Calculated properties

Task: estimate the r²SCAN result for orthorhombic Y2ZnSi2 (yttrium zinc silicide) (space group Immm).
Answer: ΔE_f -0.69 eV/atom

Q: What does r2SCAN+D3(BJ) give for GaBNAs (space group P-6m2)?
A: The CBM effective mass is 0.10 mₑ.

Task: estimate the LDA+SOC result for cubic SnGe (tin germanide) (space group F-43m) (external pressure of 2 GPa).
Answer: D(E) averaged from about 0.2 eV below to about 0.2 eV above E_F 0.048 states/eV per atom

Q: What does rev-vdW-DF2 give for tetragonal CsKCd2Cl4Br2 (space group I4/mmm) (remark: doubtful: the cell and its end members may not have kept one structure)?
A: The energy of mixing ΔE_mix (reference states: CsCdCl2Br and KCdCl2Br, both in space group P4/mmm) is 1.778 meV per atom.